DFT results

Calculations on Cd₅OS₄ in I-4m2 with HSE06 yield a calculated band gap of 1.7 eV.
Calculations on the (111) face of intermetallic Pt₅Zn₄Ga in Cmmm with r²SCAN+rVV10 yield a surface energy of 1.9 J/m2.
Calculations on the (110) face of intermetallic LiNbIr₆ in Fm-3m with r²SCAN yield a work function of 4.6 eV.
Calculations on ordered In₀.₅Al₀.₅Sb in I-42d with HSE06 yield a calculated least direct gap of 1.33 eV and a calculated band gap with spin-orbit coupling of 1.10 eV.
Calculations on Pt₃B₈S₁₄ in P-3 with MPB, on r²SCAN+rVV10 with the gap of HSE06 yield a least pitch of two waveguides at 1310 nm of 1036 nm.
With r²SCAN, we obtain for iron cobalt silicide (Fe₃Co₄Si) in Im-3m a density of 7.96 g/cm³, an energy above competing phases of 22 meV/atom, a cohesive energy of 4.98 eV/atom and a states at Fermi level of 0.29 per eV per atom.
With PBEsol, we obtain for SrLa₂B₁₅H₂ in I4/mmm a shear modulus of 100 GPa and a Young's modulus of 238 GPa.
Calculations on Co3GeSi5 in P4/nmm with r²SCAN yield a calculated band gap of 0.0 eV.